SG4 gives AlNi$_{2}$PtSc$_{4}$ in R-3m a calculated bandgap of 0.00 eV.

DFT-PBEsol predicts that Hf2Zr5C3N4 in R3m (at 4 GPa) has a cell volume per atom of 11.9 Å3/atom.

DFT-PBEsol gives MgNa2SnSe4 in I-4 a calculated bandgap of 1.65 eV.

DFT-PBEsol predicts that GaAgOS in P2$_{1}$/c has a calculated bandgap of 0.68 eV.

PET-OMAD-S (machine-learned potential) predicts that Pt$_{2}$Ta$_{3}$ZrGe$_{4}$ in P-1 has a S-wave velocity of the polycrystalline material of 1.571 km/s and an elastic-constant Debye temperature T$_{D}$ of 208.1 K.

DFT (r2SCAN) predicts that Co$_{2}$Zr$_{8}$N in C2/m has a cell volume per atom of 18.9 Å3/atom.

DFT (r2SCAN) gives IrUSb in F-43m (remark: doubtful; without LO-TO splitting) an ω$_{max}$(Γ) of 151 1/cm.

hybrid DFT (HSE06) predicts that HfLi$_{2}$K$_{2}$Te$_{4}$ in C2/m has an E$_{form}$ of -1.15 eV atom⁻¹.

HSEsol predicts that RhPbRbF$_{6}$ in F-43m (at a pressure of 6 GPa) has a calculated minimum vertical band gap of 4.212 eV.

vdW-DF3-opt2 predicts that NbNa$_{3}$O$_{8}$ in I-42m has a m$_{e}$* of 2.04 m_0.

CAM-B3LYP predicts that Sc$_{2}$CaO$_{4}$ in Fd-3m has a Voigt-Reuss-Hill Poisson ratio ν$_{VRH}$ of 0.328, an aggregate compressional wave velocity V$_{P}$ of 8.082 km/s, a S-wave velocity of the polycrystalline material of 4.091 km/s and an elastic-constant Debye temperature T$_{D}$ of 575.8 K.

PET-OMat-S (machine-learned potential) gives RhCrHf$_{2}$ in P4/mmm (remark: without LO-TO splitting) an ω$_{max}$(Γ) of 228 1/cm.